HSE12s gives ordered ZrAgAl0.5Ga0.5 (P-6m2) (remark: doubtful: the cell and its end members may not have kept one structure) a ΔH_mix relative to ZrAgAl (P-6m2) and ZrAgGa (P-6m2) of 0.257 meV per atom.
r2SCAN+SOC predicts that ordered ZrAgAl0.75Ga0.25 (Imm2) (remark: doubtful: it includes the strain energy of another functional's geometry) has a ΔH_mix relative to ZrAgAl (P-6m2) and ZrAgGa (P-6m2) of -0.242 meV per atom.
SevenNet-l3i5 (machine-learned potential) gives Zr4Ag4AlGa3 (Imm2) (remark: doubtful: the cell and its end members may not have kept one structure) a ΔH_mix relative to ZrAgAl (P-6m2) and ZrAgGa (P-6m2) of -3.236 meV per atom.